Calculated properties

a Si dangling bond (backed by three C) with added O near the interface of nitrided SiO2 on the polar faces of 4H-SiC, 0.7 Å into the 4H-SiC from interface 1, the Si face, (0001), of 4H-SiC against nitrided SiO2 by r²SCAN (remark: one site in one model; one charge is only metastable; a lower structure may be missing; the passivant also bonds to other atoms; the same calculation in HSE06 missed its lab check) -> trap energy ET − EV for the 0/-1 transition, with EV of 4H-SiC -0.66 eV